## InGaZnO<sub>4</sub> quenched into the amorphous state at 270 K ps⁻¹, In atom (bonded to 5 O; 2.68 Å from the defect) at interstitial H (charge +1; as a hydroxyl; nearest metals Ga at 2.6 Å, Zn at 2.7 Å, In at 2.7 Å, In at 3.0 Å and In at 3.0 Å)
r²SCAN results
remark: such values missed their lab check, which had only other elements; a learned potential made the glass; includes a lasting rearrangement of the glass
¹¹⁵In NMR quadrupolar coupling parameter C_Q: 155 MHz
asymmetry η<sub>Q</sub> of the quadrupole coupling tensor: 0.84